According to r2SCAN, harmonic, LiSrBi [P4/nmm] (element: Sr) has a lowest zone-center optical phonon frequency (r2SCAN, negative if imaginary) of 58 cm^-1, a highest q = 0 phonon frequency from the analytic part of the r2SCAN dynamical matrix of 340 cm^-1, a lowest cell-doubling phonon frequency (r2SCAN, negative if imaginary) of 34 cm^-1, a softest unstable phonon frequency calculated with the r2SCAN functional (negative, or 0 if there is none) of 0 cm^-1, an ω_max (r2SCAN) of 344 cm^-1 and an average phonon frequency (r2SCAN) of 152 cm^-1.